Computed values

| Crystal | System | Method | Shortest bond from adsorbate C to surface Ru [Å] |
|---|---|---|---|
| CO adsorbed on Ru(0001), with a quarter layer of O in hcp hollows (2×2) | coverage 0.99 per nm², intact | vdW-DF2 | 1.94 |
| phenol adsorbed on bare RuAl(110) | molecularly adsorbed at 1.00 per nm² | rev-vdW-DF2 | 2.21 |